DFT results

crystal  space group  case  theory  remark  result
amorphous SiO$_{2}$ film surface with an areal OH density of 4.1/nm²  -  reaction C6H4N3* + H2O → benzotriazole + OH* at a full inhibitor layer of benzotriazole (bound by benzotriazole + OH* → C6H4N3* + H2O; 2.1 per nm²), 1.45 nm² supercell  rev-vdW-DF2//r2SCAN+rVV10  r2SCAN+rVV10 missed its lab check on layers' densities and losses; a higher saddle may lie on the way; one patch of a glass that a learned potential made; the slab has a lower form  reaction barrier from the adsorbed state 0.67 eV; apparent barrier (transition state vs. separated reactants) 0.02 eV
interstitial H in amorphous In-Ga-Zn oxide (In:Ga:Zn = 3:1:1)  -  168-atom sample no. 3, Fermi level at the conduction band minimum, against ½H2  r²SCAN  a learned potential made the glass; not checked against measurements; the trap may ionise in a larger cell; includes a lasting rearrangement of the glass  formation energy of a hydroxyl with two nearby trapped electrons at the most stable site in charge state -1 0.25 eV
aqueous cleavage of the Ge-Si bond of Ge(OSiH3)2(SiH3)-SiH3 (a cluster model of SiGe under its native oxide) by HF  -  explicit solvation by 3 further H2O, 1 mol dm⁻³ etchant, by an associative mechanism  PBE0-D3(BJ)/SMD//B3LYP-D4  this method missed its lab check  ΔG(separated reactants → reactant complex) at 25 °C 23.3 kJ mol⁻¹; Gibbs energy of the addition intermediate at 25 °C measured from the isolated reactants 52.7 kJ mol⁻¹; G$_{rel}$ of transition state 2 (H transfer and Ge–Si bond rupture, 25 °C, zero at the isolated reactants) 154.4 kJ mol⁻¹; Gibbs energy ΔG of the post-reactive complex relative to the reactants at infinite separation (25 °C) 12.7 kJ mol⁻¹
bare Mo(110)  -  surface Mo atom (bonded to 10 Mo, and to 2 Cl of the adsorbate; 0.1 Å above the adsorbate-free surface's top heavy atom) beside reacted InCl3 (split into In (on Mo) and 3 × Cl (on Mo)), coverage 0.89 per nm²  RPBE ΔSCF on r2SCAN+rVV10 geometries  its lab check passed, but had no case like this; other products may be lower  binding energy E$_{b}$ of the molybdenum 3d5/2 level with respect to the Fermi energy after calibration to one experimental line 227.81 eV; Mo 3d5/2 chemical shift referenced to the substrate's own Mo 3d5/2 line -0.08 eV
4H-SiC  P63mc  Cd on Si's site, on the hexagonal site of Si, net spin 1 μB at charge -1 and 0 μB at charge -2  DD-r2SCAN  -  (−2/−1) double acceptor level above the valence band 1.58 eV; (−2/−1) double acceptor level below the conduction band 1.92 eV
the aqueous cleavage of the Si-N bond of Si(NH2)F2-N(SiH3)2 (a cluster model of silicon nitride) by water (helped by H3PO4)  -  3 further explicit waters, etchant at 1 mol/L, associative path  LC-ωPBE-D3(BJ)/SMD//B3LYP-D4  this method missed its lab check; in ωB97M-V/SMD it lies below a neighboring minimum, so is no barrier from that side  ΔG‡(TS1) vs. separated reactants (Si–O formation, 25 °C) 32.6 kJ mol⁻¹; Gibbs free energy change from the isolated reactants to the second transition state (hydrogen transfer) at 25 °C 6.1 kJ mol⁻¹
bond breaking in a free NiCl molecule to give neutral Ni and Cl atoms  -  -  B2GP-PLYP-D3(BJ)//ωB97X-D3(BJ)  not checked against measurements; the double hybrid and the other functionals disagree; spin-contaminated; an electronic state is unsure  energy required to break the bond at T = 0 K 2.82 eV
Ge-doped GaAs (F-43m, 6.9×10²⁰ cm⁻³, 3.12% of Ga sites substituted)  -  non-SOC calculation, ordered array of neutral impurities, host at its undoped r2SCAN lattice constants  HSE06 on r2SCAN geometries  not checked against measurements  E$_{F}$ relative to the CB edge (undoped host, rigid bands, equal number of added electrons) 0.740 eV; density of states at E$_{F}$ with the host bands unperturbed and E$_{F}$ shifted to give the same electron concentration 4.4e+21 per eV per cm³
the gas-phase dissociative ionization e⁻ + CuO2 → CuO⁺ + O + 2 e⁻  -  -  CCSD(T)//ωB97X-D3(BJ)  not checked against measurements; a ground state's spin is unsure  thermochemical onset at 0 K 11.81 eV
the gas-phase abstraction NbCl5 + H → NbCl4 + HCl  -  -  ωB97M-V//ωB97X-D3(BJ)  this method missed its lab check on transition metals' reaction enthalpies  enthalpy change from reactants to products at 298 K -167.5 kJ mol⁻¹; reaction Gibbs energy Δ$_{r}$G at 100 °C and 1 bar -188.8 kJ mol⁻¹; reaction Gibbs energy Δ$_{r}$G at 200 °C and 1 bar -193.9 kJ mol⁻¹; reaction Gibbs energy Δ$_{r}$G at 300 °C and 1 bar -198.7 kJ mol⁻¹; reaction Gibbs energy Δ$_{r}$G at 400 °C and 1 bar -203.1 kJ mol⁻¹
amorphous indium gallium zinc oxide with an atomic ratio of In:Ga:Zn = 2:1:2  -  In atom (bonded to 5 O; 3.78 Å from the defect) at interstitial H (charge +1; as a hydroxyl; nearest metals In at 2.6 Å, In at 2.7 Å, Zn at 2.7 Å, Zn at 2.8 Å and Zn at 3.0 Å)  r²SCAN  not checked against measurements; a learned potential made the glass; without the cell's charged background, about 0.2 eV higher per unit of positive charge; with the core hole its sign may differ  In 1s binding energy shift in the initial-state approximation, relative to the In mean in the pristine film 0.08 eV; defect-induced initial-state shift in the In 1s binding energy of the same atom 0.08 eV
InGaZnO$_{4}$ with an amorphous structure  -  O atom (bonded to 1 Ga and 3 Zn; 2.62 Å from the defect) at interstitial H (charge +1; as a hydroxyl; nearest metals Ga at 2.3 Å, Ga at 2.4 Å, Zn at 2.6 Å, Zn at 2.6 Å and Ga at 2.9 Å)  r²SCAN  not checked against measurements; a learned potential made the glass; without the cell's charged background, about 0.2 eV higher per unit of positive charge; with the core hole its sign may differ  O 1s binding energy shift in the initial-state approximation, relative to the O mean in the pristine film -0.02 eV; defect-induced initial-state shift in the O 1s binding energy of the same atom 0.03 eV